DFT results

methylated amorphous SiO2 (a model of SiOCH), with 2.8 Si-CH3 and 1.4 OH per nm², carrying the product of O-H* + Ru(PhEt)(Et-chd) → O-Ru(PhEt)(Et-chd·H)*, reaction Ru(PhEt)(Et-chd·H)* + H2 → Ru(Et-chd·H)(H2)* + PhEt (with further changes of bonds), in-plane cell area 1.45 nm², pressure of the gas 10 Pa / transition-state theory on rev-vdW-DF2//r2SCAN+rVV10 (remark: not checked against measurements; a lower path may exist; a structure isn't fully relaxed; an unconfirmed saddle; one patch of a glass that a learned potential made; the saddle may be that of another motion; the slab may have a lower form; with estimated vibrations) / Arrhenius activation energy at 250 °C, relative to the adsorbed state: 1.21 eV / log k (base 10, k in s⁻¹) for the surface reaction from the adsorbed state at 250 °C: -2.0 / log10 of the reactive sticking probability at 250 °C: -14.0